First-principles data

Calculations on Cd in solid solution in hexagonal WC (space group P-6m2) (chemical potentials bounded by the elemental phases or spontaneous vacancy formation, competing compounds not considered) with r2SCAN (remark: this method missed its lab check) yield a W-rich equilibrium activation enthalpy of diffusion via V_W, with its most stable site as the zero of energy of 9.80 eV and a C-rich equilibrium activation enthalpy of diffusion via V_W, with its most stable site as the zero of energy of 9.34 eV.

Calculations on the reaction Si-C + HBr → Si-Br + H-C of one molecule with one Si-C bond in amorphous silicon oxycarbide with 9% C and no H (modelled as Si42C10O64) (at one 1.97 Å bond picked for a low transition state, with the attacked Si bonded to 2 O and 2 C, and the leaving C to 4 Si at angles of 84°, 104° and 129° to the bond) with r2SCAN on r2SCAN+rVV10 geometries (remark: the same calculation in r2SCAN+rVV10 missed its lab check on reaction energies; the glass is a bond-switching model) yield a reaction energy ΔE referenced to the isolated molecule and the bare glass, negative if favorable of 0.77 eV.

With DD-PBE0 on r2SCAN geometries, we obtain for an extra Na atom in amorphous Sc2O3 (charge +1, Fermi level at mid-gap, mean over cells' lowest sites) (remark: not checked against measurements; a learned potential made the glass) a formation energy with μ_Na set to the energy of an isolated Na atom of -2.04 eV.

With r2SCAN, we obtain for substitutional F at the O site in low-density amorphous InGaZnO4 (ρ = 5.24 g/cm³) (O site with d(O–Ga) = 1.82 Å, d(O–Zn) = 1.90 Å, d(O–In) = 2.11 Å in the defect-free cell) (remark: a learned potential made the glass; not checked against measurements; one site in one model) a Fermi level, counted upwards from the conduction band minimum, at which the ion takes two electrons and parts into a neutral O vacancy and a distant ion (charge +1) of 0.48 eV.

With DD-PBE0 on HSE06 geometries, we obtain for the (Ti_In–O_i) defect complex in bixbyite In2O3 (space group Ia-3) (charge +2, spin 1/2, on the In site with 6 O at a mean 2.19 Å, about C1 symmetry, nucleus: In with 6 O at 2.08 to 2.29 Å, 3.21 Å from the atom with the most spin) (remark: the isotropic part lacks core polarization) a Fermi contact hyperfine parameter a of ¹¹⁵In of -16.8 MHz and an anisotropic ¹¹⁵In hyperfine interaction constant b (A∥ = a + 2b) of -0.33 MHz.

Calculations on the splitting of surface-bound HCOOH into surface-bound HCOO and H on the iridium (211) surface already carrying 1.6 cyclopentadienyl ligands per square nanometer (1.82 nm² surface supercell) with harmonic transition-state theory on optB88-vdW//rev-vdW-DF2 (remark: the same calculation in rev-vdW-DF2 missed its lab check on clean surfaces' barriers; any barrier to entering the layer is left out) yield a common logarithm of the reaction probability per surface collision from the gas phase at 300 °C, layer blocking not included of 0.0.

With optB88-vdW//rev-vdW-DF2, we obtain for RhH(PF3)4 adsorbed on Rh(111) precovered with 7.6 O per nm² (1.57 nm² cell) (remark: the same calculation in rev-vdW-DF2 missed its lab check on clean surfaces; an adsorbed state may be short-lived; it may split as it lands; the layer has a lower arrangement that the search missed; the search may have missed a lower arrangement of the layer) an adsorption energy E_ads (negative = bound) of -0.92 eV.

With r2SCAN, we obtain for the (C_Si–Ga_Si) defect complex in 4H-SiC (lowest formation energy configuration for each q) (remark: its two charges lie on unlike sites or axes; not checked against measurements) a charge-state transition level (0/-) referenced to the VBM of 0.30 eV, a pressure dependence of the (0/-1) level above EV, d(ET − EV)/dP of 2 meV/GPa and a pressure derivative of the (0/-1) level depth below the conduction-band minimum of 1 meV/GPa.

With HSE06 on r2SCAN geometries, we obtain for an O atom (bonded to 1 In, 2 Ga and 1 Zn; 2.92 Å from the defect) at an O vacancy holding two H (charge +2; as one H on metal and a hydroxyl; the missing O was bonded to 1 In, 1 Ga and 1 Zn; nearest metals Zn at 1.9 Å, Ga at 2.1 Å, In at 2.9 Å, Ga at 3.3 Å and Ga at 3.3 Å) in In-Ga-Zn oxide (amorphous, 1:2:1 metal atomic ratio) (remark: such values missed their lab check; a learned potential made the glass; the sign means little, as η is near 1) an oxygen-17 quadrupolar coupling C_Q of -2.67 MHz.

With optB88-vdW//rev-vdW-DF2, we obtain for the reaction Al(C2H5)3* → Al(C2H5)2* + C2H5* on Al/Sc-terminated Al3Sc(111) precovered with 2.5 (MeCp) per nm² (2.03 nm² surface supercell) (remark: the same calculation in rev-vdW-DF2 missed its lab check on clean surfaces' barriers; the surface itself rearranges; the layer rearranges into a higher form than its reference, and a lower one may exist; may include a further rebuilding of the surface) a forward activation barrier from the adsorbed reactant of 1.19 eV.

With PBE0-D3(BJ)/SMD//B3LYP-D4, we obtain for the H3O⁺-promoted hydrolysis of the Si–N bond of the Si3N4 model cluster Si(OH)3-NHSiH3 in water (1 additional explicit water molecule(s), etchant 1 mol/L, associative pathway) (remark: this method missed its lab check; with so few waters the separated reactants lie too high, so the etchant seems too reactive) a Gibbs free energy of the reactant complex relative to the separated reactants at 25 °C of 5.7 kJ/mol, a G_rel of the 1st TS (forming Si–O bond, 25 °C, zero at separated reactants) of 21.0 kJ/mol, a ΔG(separated reactants → intermediate adduct) at 25 °C of 14.0 kJ/mol, a Gibbs free energy of TS2 (Si–N bond cleavage with H transfer) relative to the separated reactants at 25 °C of 25.0 kJ/mol and a relative Gibbs energy of the post-reaction complex (25 °C, separated reactants as zero) of -50.5 kJ/mol.

Calculations on a Zn atom (neighbours O at 1.94, 1.94 and 2.05 Å; H at 1.62 Å; nearest metal Zn at 2.93 Å; 1.62 Å from the defect) at an O vacancy holding one H (charge -1; as H on metal; the missing O was bonded to 5 Zn; nearest metals Zn at 2.0 Å, Zn at 2.0 Å, Zn at 2.2 Å, Zn at 2.4 Å and Zn at 2.5 Å) in non-crystalline Ga-Zn oxide of metal composition Ga:Zn = 1:5 with LAK on r2SCAN geometries (remark: such values missed their lab check; a learned potential made the glass; it may ionize in a larger cell; metals trap two of the electrons, and in HSE06 such forms are almost never as stable as charge +1) yield a ⁶⁷Zn quadrupolar coupling constant C_Q of 20.5 MHz and an asymmetry parameter of the nuclear quadrupole interaction of 0.34.

Calculations on the band of the bend of OH bonded to Si (mixed with the Si-O stretch of OH bonded to Si; motion of the slab's own bonds; the higher in wavenumber of 2 such; 2 modes per cell) at the reacting site before the step O-SiMe3* + ZrCl4 → O-ZrCl3* + SiMe3Cl (earlier: SiMe3(NMe2) binds at O-H and loses NMe2 as HNMe2) on low-cristobalite SiO2(101) (single-silanol coverage: 4.9 nm⁻²) (1.6 nm² supercell) with rev-vdW-DF2 (remark: such values missed their lab check in r2SCAN+rVV10) yield an intensity-weighted harmonic frequency ΣI_iω_i/ΣI_i of 965 cm^-1.

Calculations on Ru diffusion along the coincidence interface of Rh(111) with N-terminated TiN(111) (matched at 16:13 surface cells, rotated by 13.9°, TiN strained by -0.4% and -0.4%) with r2SCAN (remark: this method missed its lab check; an idealized interface) yield a total activation energy for diffusion along [-101] of 2.39 eV and a total activation energy for diffusion along [1-21] of 2.39 eV.

With DD-PBE0 on HSE06 geometries, we obtain for the (Mg_Ga–Sn_Ga) defect complex in beta-Ga2O3 (charge +1, spin 1/2, on the Ga site with 6 O at a mean 2.00 Å and the Ga site with 6 O at a mean 2.00 Å, about C1 symmetry, nucleus: Mg with 6 O at 1.98 to 2.12 Å, part of the defect, 2.12 Å from the atom with the most spin) a ²⁵Mg quadrupolar coupling constant CQ of 7.81 MHz and a spin density integrated over the atom's Voronoi cell of -0.003 electrons.

Calculations on the gas-phase silylation Pt(acac)2 + SiH2Cl2 → Pt(SiHCl2)(acac) + Hacac, with Hacac as the enol form of acetylacetone (Hacac: acetylacetone (enol), acac: acetylacetonate) with ωB97X-D3(BJ) (remark: an atom bridges the metal and another atom in the product) yield a ΔS_rxn at 298 K and 1 bar of 42.6 J/(mol K) and a zero-point vibrational energy contribution to the heat of reaction of 2.3 kJ/mol.

Calculations on randomly distributed substitutional Br on Ta sites in cubic Ta (space group Im-3m) (concentration of 6.0 per 100 host sites) with r2SCAN on PBEsol geometries yield a N(EF) of 1.0 states/(eV atom).

With HISS, we obtain for Cu on Ga's site in zinc-blende GaAs (space group F-43m) (net spin 1 μB at charge -1 and 0 μB at charge -2) (remark: from an extrapolated curve; such barriers missed their lab check, and real ones can be far lower) a classical hole trapping barrier from configuration-coordinate potential energy curves, defect charge -2 before capture of 0.57 eV.

Calculations on an In atom (bonded to 6 O; 2.73 Å from the defect) at interstitial H (charge +1; as a hydroxyl; nearest metals In at 2.5 Å, In at 2.7 Å, In at 2.7 Å, In at 2.8 Å and In at 2.9 Å) in amorphous In-Ga oxide (In:Ga = 2:1) with r2SCAN (remark: not checked against measurements; a learned potential made the glass; without the cell's charged background, about 0.2 eV higher per unit of positive charge; with the core hole its sign may differ) yield an In 1s XPS binding energy shift (initial-state approximation) referenced to the mean of all In sites in the defect-free film of 0.23 eV and an initial-state ΔBE(In 1s) vs. the same atom without the defect of 0.19 eV.

With HSE06 on r2SCAN geometries, we obtain for a Ga atom (bonded to 4 O; 2.98 Å from the defect) at interstitial H (charge -1; as H on metal; nearest metals Ga at 1.7 Å, Ga at 1.8 Å, Ga at 2.8 Å, Ga at 3.0 Å and Ga at 3.6 Å) in amorphous Ga-Zn oxide (Ga:Zn = 5:1) (remark: such values missed their lab check; a learned potential made the glass; usually not the lowest form at this charge; includes a lasting rearrangement of the glass) a ⁷¹Ga QCC (C_Q) of -13.5 MHz.

Calculations on B on Si's site next to O on N's site in Si2N2O (space group Cmc21) (charge -1, spin 1/2, about C1 symmetry, nucleus: Si with 1 O at 1.65 Å and 3 N at 1.69 to 1.75 Å, 3.07 Å from the atom with the most spin) with DD-PBE0 on HSE06 geometries (remark: this charge is never the stable one; the isotropic part lacks core polarization) yield a ²⁹Si Fermi contact term of -174 MHz and an anisotropic ²⁹Si hyperfine constant b (A∥ = a + 2b) of -6.56 MHz.

Calculations on an S vacancy (charge 0; 1.5 Å into the monolayer MoS2 from the interface; nearest its centre are S at 1.0 Å, Mo at 2.2 Å and S at 2.3 Å) in a stack of a-SiO2/ML-MoS2 with PBEsol on HSE06+D3(BJ) geometries (remark: atoms' shifts narrowly missed their lab check; one small model of the interface; includes a wider rearrangement of the stack; atoms move off their sites) yield a defect-induced S 2p core-level binding energy shift (initial-state approximation, mean of 2 atoms at 4.5 Å from the defect centre) of -0.03 eV and a defect-induced initial-state Mo 3d core-level shift for one atom 4.5 Å from the defect center of 0.00 eV.

Calculations on extra Zn atom at an interstitial site near the amorphous Al2O3/amorphous InGa3Zn2O8 interface (0.7 Å into the amorphous InGa3Zn2O8 from interface 2, bonded to 4 O at charge +2, Fermi level at the VBM of amorphous InGa3Zn2O8, against hcp Zn) with r2SCAN (remark: one site in one model; includes a wider rearrangement of the stack; not checked against measurements) yield a defect formation energy in charge state +2 of -3.40 eV.

Calculations on an ordered monolayer of the phosphonic acid C6H7O3P (R-PO(OH)2 → RPO3* + H2, R = phenyl) on bare NiAl(110) (3.46 molecules per nm², 2 per cell) with r2SCAN+rVV10 on rev-vdW-DF2 geometries (remark: not checked against measurements) yield a Φ_bare of 4.88 eV.

Calculations on RuO4 adsorbed on chlorinated monoclinic HfO2(-111), with 2.3 terminal Cl and 6.9 bridging Cl per nm² (coverage 0.76 per nm², intact) with RPA+rSE@PBEsol//r2SCAN+rVV10 (remark: not checked against measurements) yield an adsorption energy (negative if bound) of -0.37 eV.

Calculations on an O atom (neighbours Ga at 1.88 Å (which has 4 O), Zn at 1.97 Å (4 O), Ga at 2.00 Å (6 O)) in non-crystalline Ga-Zn oxide of metal composition Ga:Zn = 1:1 (defect-free, melt-quenched sample 7, broadened by 1 eV, energy scale aligned to the experimental peak of ZnO) with r2SCAN with a full core hole (remark: not checked against measurements; a learned potential made the glass) yield an O K-edge absorption cross section at the 1st of 3 peaks of 1.31 Mb, an O K-edge XANES peak height (absolute cross section, 2nd of 3 peaks) of 0.70 Mb and an O K-edge XANES peak cross-section (peak 3 of 3) of 0.42 Mb.

Calculations on a Hf atom (bonded to 4 Cl, and to 2 O of the surface) of intact adsorbed HfCl4 on clean (10-10) surface of wurtzite ZnO (surface concentration Γ = 0.75 nm⁻²) with r2SCAN on r2SCAN+rVV10 geometries yield a Bader charge on Hf in the ground state of 2.46 e.

Calculations on sulfur trapped by the nickel vacancy in orthorhombic Ni2Si (space group Pnma) (most stable of the nonequivalent Ni vacancy sites, S neighboring 8 Ni, one Si displaced from its regular site to a lattice site of Ni) with RPBE on rescaled r2SCAN geometries (remark: not checked against measurements; the small cell strains the interstitial, raising its energy; includes the vacancy's move to another kind of site) yield a binding energy of interstitial sulfur to the vacancy excluding ZPE (positive for attraction) of 1.96 eV and an energy released when the vacancy captures an interstitial S atom (positive if exothermic, with r²SCAN zero-point correction) of 1.97 eV.

Calculations on gold interstitial migration in hexagonal Ti3SiC2 (space group P63/mmc) with PBEsol on r2SCAN geometries (remark: not checked against measurements) yield a migration barrier within the (001) plane of 0.10 eV, an Em (3D), upper bound of 10.17 eV and a formation energy of the highest transition state for Au migration, referenced to bulk Au of 1.50 eV.

Calculations on the (O_N–O_N) defect complex in wurtzite AlN (q = -1, S = 1/2, approximately C1 symmetry) with r2SCAN on HSE06 geometries (remark: this charge is never the stable one) yield a sum of Al atomic spin populations of 0.67 electrons, a sum of N atomic spin populations of 0.30 electrons and a sum of O atomic spin populations of 0.03 electrons.

With HSE06-D3(BJ)//r2SCAN+rVV10, we obtain for the reaction O-H* + ZnEt2 → O-ZnEt* + C2H6 (first ligand exchange) on hydroxylated rutile SnO2 (110) surface with terminal and bridging OH densities of 4.7 and 4.7 nm⁻² respectively (surface cell area 1.29 nm²) (remark: not checked against measurements; charge probably enters the slab's conduction band, so it's sensitive to the k-mesh and method; its electronic state is in doubt; sensitive to the slab's thickness; the path was followed in a higher electronic state; the surface has already gained unpaired spins) a pre-reaction adsorption energy, negative when bound of -0.71 eV.

With r2SCAN, we obtain for an O atom (bonded to 2 In and 1 Ga at 1.81 to 2.22 Å) in non-crystalline In-Ga oxide of metal composition In:Ga = 1:2 (melt-quench model no. 6, without defects) (remark: such values missed their lab check; a learned potential made the glass) an oxygen-17 quadrupolar coupling C_Q of 5.56 MHz and an asymmetry parameter of the nuclear quadrupole interaction of 0.21.